r²SCAN+rVV10 run on pristine NiSi(010) in the Pnma setting with b as the smallest lattice parameter, surface Ni atom (bonded to 4 Si, and to C and Ni of the adsorbate; 0.3 Å above the adsorbate-free surface's top heavy atom) beside reacted Ni(CO)4 (split into C3NiO3 (on Ni and Si) and CO (on Ni)), adsorbed at a surface density of 0.89 × 10¹⁴ per cm² (remark: the thin slab distorts; the surface is metastable, as it has a lower form; other products may be lower) finished: minimum Ni–Si bond length = 2.30 Å, longest Ni–Si bond length = 2.35 Å, Ni–C(ads) bond length = 1.86 Å, bond distance r(Ni–Ni) to the adsorbate = 2.43 Å